DFT results

## (010)-oriented HfNb3CN2 surface (#44), 11.1 Å slab
r2SCAN+rVV10 results
workfunction: 3.31 eV

## KOsOCl4 (#12), two-dimensional crystal, 2L
HSE06+D3(BJ) results
workfunction: 7.25 eV